Computed values

AuInSe2 in I-42m, No. 121, temperature: 300, doping: 20
functional: r2SCAN with spin-orbit coupling
conductivity mass with 10²⁰ electrons per cm³ at 300 K: 0.56 mₑ
peak power factor with electrons at 300 K for 10 fs: 2.5 μW/(cm K²)
peak power factor with electrons at 300 K for 10 fs along the best axis: 2.6 μW/(cm K²)
conductivity mass with 10²⁰ holes per cm³ at 300 K: 1.41 mₑ
peak power factor with holes at 300 K for 10 fs: 10.2 μW/(cm K²)
peak power factor with holes at 300 K for 10 fs along the best axis: 22.6 μW/(cm K²)